First-principles data

We ran r²SCAN+rVV10 on the etch step *YF3 + *O + HF(g) + H2O(g) → *YF3-F + *O-H + H2O(g) (HF splitting its H-F bond over YF3 and O, with H2O as the proton's relay) on bixbyite Y2O3(111) fluorinated to 9.3 F nm⁻² (simulation cell of 1.94 nm²) (remark: one edge is a state of the slab's back; the surface has many forms, and lower ones may exist) and found that its theoretical pre-reaction bandgap of the thin slab with surface states is 3.57 eV, its theoretical thin-slab band gap including surface states at the transition state is 3.55 eV and its theoretical E_g (thin slab with surface states, after the step, any gaseous product desorbed) is 3.56 eV.
When the etch step (*O)2SiF2 + HF(g) + H2O(g) → (*O)SiF3 + *OH + H2O(g) (HF breaking the Si-O back bond, with H2O as the proton's relay; once the site has reacted with 1 HF) on α-quartz SiO2(10-10) at 7.6 vicinal silanol groups/nm² (simulation cell of 1.31 nm²) is calculated with r²SCAN+rVV10, the theoretical pre-reaction bandgap of the thin slab with surface states is 6.20 eV and the theoretical E_g (thin slab with surface states, after the step, any gaseous product desorbed) is 6.02 eV.
When the etch step *AsH + HCl(g) → Cl (on 1 In) + *AsH-H (HCl splitting its H-Cl bond; once the site has reacted with 1 HCl) on clean In0.5Ga0.5As(110) (simulation cell of 1.46 nm²) is calculated with HSE06-D3(BJ)//r²SCAN+rVV10 (remark: its k-points omit Γ, so the gap may be too wide; the alloy is an ordered stand-in), the theoretical pre-reaction bandgap of the thin slab with surface states is 2.01 eV, the vacuum-referenced highest occupied eigenvalue of the slab prior to the step is -5.77 eV, the position of the slab's lowest empty level prior to reaction, with the vacuum level set to zero is -3.77 eV, the theoretical thin-slab band gap including surface states at the transition state is 2.01 eV and the theoretical post-reaction thin-slab bandgap (products adsorbed, surface states included) is 2.04 eV.
We ran HSE06-D3(BJ)//r²SCAN+rVV10 on the etch step (*N)2(*NH)Zr(NH2) + HF(g) + H2O(g) → (*N)2(*NH)ZrF + H2O(g) + NH3(g) (HF replacing NH2, with H2O as the proton's relay; Zr in place of the reacting Si atom; the site also has a dative bond to *NH) on β-Si3N4(0001) with 6.0 NH2 and 6.0 NH per nm² (1.50 nm² cell) and found that its theoretical pre-reaction bandgap of the thin slab with surface states is 4.14 eV, its vacuum-referenced highest occupied eigenvalue of the slab prior to the step is -4.87 eV, its position of the slab's lowest empty level prior to reaction, with the vacuum level set to zero is -0.73 eV, its theoretical E_g (thin slab with surface states, after the step, any gaseous product desorbed) is 4.34 eV, its E_HOMO − E_vac of the slab (after the step, any gaseous product desorbed) is -5.14 eV and its E_LUMO − E_vac of the slab (after the step, any gaseous product desorbed) is -0.80 eV.
We ran HSE06-D3(BJ)//r²SCAN+rVV10 on the etch step (*Si)2SiBr2 + F2(g) → (*Si)SiBr2F + *SiF (F2 breaking the Si-Si back bond; once the site has reacted with 1 Br2) on Si(100)-(2×1), with one Br on each dimer atom (1.18 nm² cell) (remark: includes the strain of a crowded layer; its k-points omit Γ, so the gap may be too wide; one ligand starts as a bridge to another atom) and found that its theoretical pre-reaction bandgap of the thin slab with surface states is 1.85 eV, its vacuum-referenced highest occupied eigenvalue of the slab prior to the step is -6.11 eV and its position of the slab's lowest empty level prior to reaction, with the vacuum level set to zero is -4.26 eV.
When the etch step *OH + *OH → *O + H2O(g) (H2O forming from OH and a neighbouring OH; once the site has reacted with 2 HBr) on bare (0001) surface of hexagonal La2O3 (simulation cell of 1.20 nm²) is calculated with r²SCAN+rVV10, the theoretical thin-slab band gap including surface states at the transition state is 4.09 eV and the theoretical E_g (thin slab with surface states, after the step, any gaseous product desorbed) is 4.09 eV.
We ran HSE06-D3(BJ)//r²SCAN+rVV10 on a neutral P atom on C's site in 4H-SiC(11-20):H surface (in-plane supercell area of 1.07 nm²) (remark: its k-points omit Γ, so the gap may be too wide) and found that its theoretical gap of the thin slab with its surface states (with P in the fifth atomic layer) is 0.74 eV, its highest occupied level of the slab (with P in the fifth atomic layer, relative to vacuum) is -2.64 eV, its lowest unoccupied level of the slab (with P in the fifth atomic layer, relative to vacuum) is -1.90 eV, its theoretical gap of the thin slab with its surface states (with P in the top atomic layer, without that site's H) is 4.08 eV, its highest occupied level of the slab (with P in the top atomic layer, without that site's H, relative to vacuum) is -5.96 eV and its lowest unoccupied level of the slab (with P in the top atomic layer, without that site's H, relative to vacuum) is -1.88 eV.
We ran HSE06-D3(BJ)//r²SCAN+rVV10 on the reaction O-H* + (O)2GaMe* → (O)3Ga* + CH4 (later ligand exchange; following O-H* + GaMe3 → O-GaMe2* + CH4 and then O-H* + O-GaMe2* → (O)2GaMe* + CH4; the grafted Ga is bonded to three O of the surface) on hydroxylated m-HfO2(001) surface with 7.6 nm⁻² of bridging OH (in-plane supercell area of 1.06 nm²) (remark: may be largely strain) and found that its theoretical thin-slab E_g including surface states after reaction and desorption of any gaseous byproduct is 5.33 eV, its energy of the slab's highest occupied state with respect to vacuum after reaction and desorption of any gaseous byproduct is -7.55 eV and its E_LUMO of the reacted slab vs. vacuum (any gas-phase product removed) is -2.22 eV.
We ran HSE06-D3(BJ)//r²SCAN+rVV10 on the reaction BH2* → BH* + H* (decomposition of an adsorbed fragment; the group's H moves to a surface C atom that is two bonds from its site) at two neighbouring top atoms (C-BH2 and bare C) on otherwise H-terminated C(111) diamond surface (in-plane supercell area of 0.88 nm²) (remark: its k-points omit Γ, so the gap may be too wide) and found that its theoretical pre-reaction bandgap of the thin slab with surface states included is 2.69 eV, its position of the slab's highest filled level on the vacuum scale prior to the reaction step is -4.56 eV, its slab ε_LUMO referenced to the vacuum level (before reaction) is -1.87 eV, its theoretical band gap of the thin slab at the transition state (surface states included) is 2.23 eV and its theoretical electronic gap of the thin slab model with its surface states after reaction and before any product desorbs is 2.66 eV.
When the etch step CCl4(g) → CCl3 (on 2 Ga) + Cl (on 1 Ga), where the CCl3 is held only through its Cl, with no bond from its C to the surface (CCl4 breaking its C-Cl bond) on clean GaN(10-10) (simulation cell of 0.99 nm²) is calculated with r²SCAN+rVV10 (remark: a structure isn't fully relaxed), the theoretical thin-slab band gap including surface states at the transition state is 0.34 eV.
When the etch step (*Ge)(*GeH)2GeBr + H2O(g) → (*Ge)(*GeH)GeBr(OH) + *GeH2 (H2O breaking the Ge-Ge chain bond) on Ge(110), with one H on each top Ge atom (1.36 nm² cell) is calculated with HSE06-D3(BJ)//r²SCAN+rVV10 (remark: its k-points omit Γ, so the gap may be too wide), the theoretical pre-reaction bandgap of the thin slab with surface states is 2.46 eV, the vacuum-referenced highest occupied eigenvalue of the slab prior to the step is -5.37 eV, the position of the slab's lowest empty level prior to reaction, with the vacuum level set to zero is -2.92 eV, the theoretical thin-slab band gap including surface states at the transition state is 1.92 eV and the theoretical post-reaction thin-slab bandgap (products adsorbed, surface states included) is 2.25 eV.
When the reaction N-H* + AlH3(NEtMe2) → N-AlH2(NEtMe2)* + H2 (first ligand exchange) on NH2/H-terminated AlN(10-10) (one NH2 per surface Al, one H per surface N) (in-plane supercell area of 0.93 nm²) is calculated with r²SCAN+rVV10, the theoretical pre-reaction bandgap of the thin slab with surface states included is 4.14 eV, the theoretical band gap of the thin slab at the transition state (surface states included) is 3.46 eV and the theoretical thin-slab E_g including surface states after reaction and desorption of any gaseous byproduct is 3.74 eV.
When the etch step (*N)(*O)2Si(NH2) + HCl(g) → (*N)(*O)2SiCl + NH3(g) (HCl replacing NH2) on a-Si2N2O (1.7 NH2 nm⁻², 3.4 OH nm⁻², 3.4 NH nm⁻²) (reacting Si: initial d(Si-O) = 1.63, 1.64 Å, d(Si-N) = 1.71, 1.72 Å, 1.71 Å bond broken, 1.18 nm² supercell) is calculated with HSE06-D3(BJ)//r²SCAN+rVV10 (remark: its edge-sharing tetrahedra may be unusually reactive; one patch of a glass that a learned potential made; one site of one small amorphous model; the surface is metastable, as it has a lower form), the theoretical E_g (thin slab with surface states, after the step, any gaseous product desorbed) is 5.27 eV, the E_HOMO − E_vac of the slab (after the step, any gaseous product desorbed) is -6.68 eV and the E_LUMO − E_vac of the slab (after the step, any gaseous product desorbed) is -1.40 eV.
When the reaction PH2C(CH3)3(g) → PHC(CH3)3* + H* (dissociative adsorption) at the two atoms of one dimer (bare As and bare As) on clean AlAs(001)-c(4×4)β (the dimer is the middle one of its block, 1.28 nm² cell) is calculated with HSE06-D3(BJ)//r²SCAN+rVV10 (remark: its k-points omit Γ, so the gap may be too wide; other bonds change too), the theoretical electronic gap of the thin slab model with its surface states after reaction and before any product desorbs is 1.13 eV.
When a neutral Sb atom on Si's site in clean Si(001)-2×1 with a top layer of P (in-plane supercell area of 2.36 nm²) is calculated with HSE06-D3(BJ)//r²SCAN+rVV10 (remark: a carrier lies partly on the slab's underside; its electronic state is in doubt; its k-points omit Γ, so the gap may be too wide), the theoretical gap of the thin slab with its surface states (with Sb in the third atomic layer (between the dimer rows)) is 0.15 eV, the highest occupied level of the slab (with Sb in the third atomic layer (between the dimer rows), relative to vacuum) is -4.65 eV, the lowest unoccupied level of the slab (with Sb in the third atomic layer (between the dimer rows), relative to vacuum) is -4.50 eV, the theoretical gap of the thin slab with its surface states (with Sb in the fourth atomic layer (under a dimer row)) is 0.12 eV, the highest occupied level of the slab (with Sb in the fourth atomic layer (under a dimer row), relative to vacuum) is -4.63 eV and the lowest unoccupied level of the slab (with Sb in the fourth atomic layer (under a dimer row), relative to vacuum) is -4.51 eV.
When the etch step *Al + *OH + HF(g) + HF(g) → *Al-F + HF(g) + H2O(g) (HF turning OH into H2O, with a second HF as the proton's relay) on hydroxylated α-Al2O3(1-102) with 4.1 μ1-OH and 4.1 μ-OH per nm² (simulation cell of 1.22 nm²) is calculated with r²SCAN+rVV10 (remark: the saddle covers only a later part of the step), the theoretical thin-slab band gap including surface states at the transition state is 5.14 eV.